DFT results

NaSb (P2_1/c, no. 14) by AM05 → calculated minimum direct band gap 0.624 eV; vs experiment: band gap 0.82 eV
FeRbTe2 (C2/c, no. 15), (100) in-plane biaxial strain of +1.5% by r2SCAN meta-GGA → calculated minimum direct band gap 0.966 eV
GeHf2N4 (P2_1/m, no. 11) by HSE06@PBE → calculated minimum direct band gap 2.650 eV
TiSO5 (Pnma, no. 62), P = 3 GPa by PBEsol0 → calculated minimum direct band gap 4.457 eV
ordered Mg0.25Cd0.25Zn0.5S (P3m1, no. 156) by r2SCAN meta-GGA → calculated minimum direct band gap 2.193 eV
ordered InSe0.5S0.5 (R3m, no. 160), (0001) biaxial strain, ε∥ = +2.25%, ε⊥ = 0 by PBE+D3 → calculated minimum direct band gap 0.208 eV
ordered AlP0.5As0.25Sb0.25 (P-42m, no. 111), uniaxially strained by -3.6% along [110], zero transverse strain by GW (G₀W₀@PBE) → calculated minimum direct band gap 0.823 eV
LuRbF4 (R-3m, no. 166) by DFT (PBE) → calculated minimum direct band gap 6.367 eV